1. transition state in the aqueous cleavage of the Zr-N bond of Zr(OH)3-NH2 (a cluster model of the oxidised surface of a nitride of Zr) by acid hydrolysis with H3O⁺, 3 further explicit waters, etchant at 1 mol/L, hydrolysis; at this point: Zr-N breaks: ωB97M-V/SMD//B3LYP-D4 Zr-N Wiberg bond order (bond to the leaving group) 0.08, intrinsic atomic orbital charge on the central Zr 1.77 e, intrinsic atomic orbital charge on the leaving N -0.84 e
2. second transition state in the aqueous cleavage of the Zr-N bond of ZrF3-NHZr(OH)3 (a cluster model of the oxidised surface of a nitride of Zr) by HF with H3O⁺, 3 further explicit waters, etchant at 1 mol/L, its parts already together, a path on which the metal first binds the new group; at this point: Zr-N breaks and H transfer: ωB97M-V/SMD//B3LYP-D4 Zr-N Wiberg bond order (bond to the leaving group) 0.05, intrinsic atomic orbital charge on the central Zr 1.94 e, intrinsic atomic orbital charge on the leaving N -0.91 e